Formula; Theory; Ge-Si internuclear distance to the outgoing ligand in the undissociated reactant [Å]; Overall Wiberg-Mayer bond order between the leaving ligand and the rest of the complex; Relaxed bond stiffness (inverse compliance) of the bond being cleaved [N/m]; net Bader charge on the leaving group in the reactant [e]; Electronic dissociation energy to unrelaxed fragments [kJ mol⁻¹]
the gas-phase reaction GeMe3(SiMe3) → GeMe3 + SiMe3; PBE0-D3(BJ); 2.382; 0.90; 157; 0.18; 313
gas-phase reaction GeH3(SiH3) → GeH3 + SiH3; PBE0-D3(BJ); 2.370; 1.00; 163; 0.17; 312
gas-phase reaction GeH3(SiMe3) → GeH3 + SiMe3; PBE0-D3(BJ); 2.378; 0.93; 158; 0.39; 319
the gas-phase reaction Ge(SiMe3)Cl3 → GeCl3 + SiMe3; PBE0-D3(BJ); 2.392; 0.80; 148; 0.62; 333
the gas-phase reaction Ge(SiCl3)Cl3 → GeCl3 + SiCl3; PBE0-D3(BJ); 2.379; 0.77; 165; 0.22; 280